First-principles data

Calculations on monoclinic La3Ga4AmO12 in Pm, no. 6 with r2SCAN shifted to the HSE06 gap yield a refractive index at 589 nm (along b) of 1.99, a refractive index at 589 nm (at 8° from a) of 2.00 and a refractive index at 589 nm (nearly perpendicular to the ab plane) of 2.02. Calculations on monoclinic MgPH in C2, no. 5 with r2SCAN shifted to the HSE06 gap yield a refractive index at 589 nm (nearly perpendicular to the ab plane) of 2.47, a refractive index at 589 nm (along b) of 2.51 and a refractive index at 589 nm (at 9° from a) of 2.54. With r2SCAN+U shifted to the HSE06 gap, we obtain for monoclinic CaCo3(P2O7)2 in P2_1/c, no. 14 a refractive index at 589 nm (along b) of 1.71, a refractive index at 589 nm (at 35° from a) of 1.71 and a refractive index at 589 nm (at 13° from c) of 1.73. Calculations on triclinic CsPdHBr6 in P-1, no. 2 with r2SCAN+rVV10 shifted to the HSE06 gap yield a refractive index at 589 nm (at 37° from c) of 2.59, a refractive index at 589 nm (at 53° from c) of 2.73 and a refractive index at 589 nm (at 23° from a) of 3.62. With r2SCAN shifted to the HSE06 gap, we obtain for monoclinic BaSnO2 in P2_1/c, no. 14 a refractive index at 589 nm (along a) of 2.31, a refractive index at 589 nm (along b) of 2.40 and a refractive index at 589 nm (along c) of 2.59. With r2SCAN+rVV10 shifted to the HSE06 gap, we obtain for monoclinic Ge4Te3Se in P2/c, no. 13 a refractive index at 589 nm (at 35° from a) of 3.61, a refractive index at 589 nm (at 55° from c) of 4.75 and a refractive index at 589 nm (along b) of 5.19. With r2SCAN+rVV10 shifted to the HSE06 gap, we obtain for orthorhombic BaAs in Immm, no. 71 a refractive index at 589 nm (along a) of 2.70, a refractive index at 589 nm (along b) of 3.34 and a refractive index at 589 nm (along c) of 2.99. With r2SCAN+rVV10 shifted to the HSE06 gap, we obtain for rhombohedral PtBr2 (platinum dibromide) in R-3m, no. 166 a refractive index at 589 nm (across c) of 2.60 and a refractive index at 589 nm (along c) of 2.57.